Calculated properties

compound & system & method & remark & result \\
\hline
Cl-terminated Si(100)-(2×1) (one Cl per dimer atom) & etch step (*Si)2(*SiCl)SiCl + HF(g) → (*Si)2SiClF + *SiHCl (HF breaking the Si-Si dimer bond), simulation box with 1.18 nm² in-plane area & rev-vdW-DF2//r2SCAN+rVV10 & not checked against measurements & energy of adsorption before reaction (negative = favourable) -0.14 eV; energy change on forming the product from the separated reactants -0.47 eV \\
hydroxylated (101) face of α-cristobalite (SiO$_2$) bearing 4.9 Q³ silanols per nm² & etch step (*O)3SiCl + HF(g) → (*O)3SiF + HCl(g) (HF replacing Cl), simulation box with 1.63 nm² in-plane area & r2SCAN+rVV10 & not checked against measurements & energy of adsorption before reaction (negative = favourable) -0.72 eV; E(separated products) − E(separated reactants) -0.53 eV; energy of reaction from infinitely separated reactants to surface-bound products prior to desorption -0.87 eV; energy required to desorb the volatile reaction product 0.34 eV \\